Computed values

r²SCAN gives InMoN₂ in C2/m a mean atomic volume of 13.2 Å^3/atom.
r²SCAN predicts that TaRh₃Ge₃ in P6₃/mmc has a mean atomic volume of 16.3 Å^3/atom.
r²SCAN predicts that the (001) Zr₂ZnN surface in Cmcm has a γ_surf of 1.71 J m⁻².
optB86b-vdW gives Be₂PdI₆ in C2/m an interchain binding energy of 149 meV/Å and a single-chain energy per unit length above the bulk ground state of 174 meV/Å.
r2SCAN+rVV10 predicts that Mg₃Sb₂As₄ in Cm has a density ρ of 4.91 g/cm^3, a signed distance to the hull of all other phases (positive above) of 34 meV atom⁻¹, an atomization energy per atom of 3.00 eV per atom and a total density of states (TDOS) at EF of 0.04 per eV per atom.
r2SCAN+rVV10 gives K₂CuBi in Cmcm a shear modulus of 8 GPa and a Young's modulus (Y) of 22 GPa.
r2SCAN+U gives SrGdMnFeO₆ in P2₁ a bulk modulus of 183 GPa.
r2SCAN+U predicts that BaNiTiO₄ in Pmc2₁ has a calculated bandgap energy of 1.97 eV.
r2SCAN+rVV10 gives Ag₂Hg₂GeO₅ in C2 a calculated direct gap Eg^dir of 0.32 eV.
r2SCAN+DMFT at 600 K with a fixed double counting, paramagnetic predicts that Fe₇Al₈ in P4/mmm (double counting: fixed, bands: r2scan, kelvin: 600) has a charge gap of the paramagnetic DMFT solution of 0.0 eV.
r²SCAN predicts that the (101̄) La₁₀ThCoNiSb₁₁ surface in P1 has a γ_surf of 0.92 J m⁻².
r²SCAN predicts that InTaF₃ in P3̄ has a density ρ of 6.12 g/cm^3, a signed distance to the hull of all other phases (positive above) of 99 meV atom⁻¹, an atomization energy per atom of 5.01 eV per atom and a total density of states (TDOS) at EF of 0.12 per eV per atom.
r2SCAN+rVV10 gives Hf₂MoO₇ in P1̄ a mean atomic volume of 12.2 Å^3/atom.
r2SCAN+rVV10 predicts that Zn₃O₂Se in P4₂/mnm has a density ρ of 5.56 g/cm^3, a signed distance to the hull of all other phases (positive above) of 114 meV atom⁻¹ and an atomization energy per atom of 3.51 eV per atom.
r2SCAN+U+rVV10 predicts that CdMn₂WO₆ in P1̄ has a mean atomic volume of 12.3 Å^3/atom.
r²SCAN gives Zr₅Al₃C₂ in Pmmn a density ρ of 5.39 g/cm^3, a signed distance to the hull of all other phases (positive above) of 40 meV atom⁻¹, an atomization energy per atom of 6.15 eV per atom and a total density of states (TDOS) at EF of 0.33 per eV per atom.
r²SCAN gives MgInSi in P-1 a density ρ of 4.19 g/cm^3, a signed distance to the hull of all other phases (positive above) of 61 meV atom⁻¹, an atomization energy per atom of 2.97 eV per atom and a total density of states (TDOS) at EF of 0.28 per eV per atom.
r²SCAN gives Ba₅Sc₂Ru₂O₁₃ in Cmcm a bulk modulus of 138 GPa.
HSE06 predicts that SbI₂F in P1̄ has a calculated bandgap energy of 2.85 eV.
r²SCAN gives V₃WN₄ in P6̄m2 a bulk modulus of 364 GPa.
r²SCAN predicts that LaMo₃N₅ in Pma2 has a mean atomic volume of 12.3 Å^3/atom.
r2SCAN+rVV10 predicts that PdC in Cmcm has a calculated bandgap energy of 0.00 eV.
r²SCAN gives W3C2 in Pm a calculated bandgap energy of 0.00 eV.
r²SCAN predicts that LaAu₃Zn₅ in P4mm has a mean atomic volume of 18.1 Å^3/atom.